Calculated properties

K₅EuTaP₄ (No. 9); r2SCAN+U; average europium spin moment with its induced spin polarisation included: 6.97 μ_B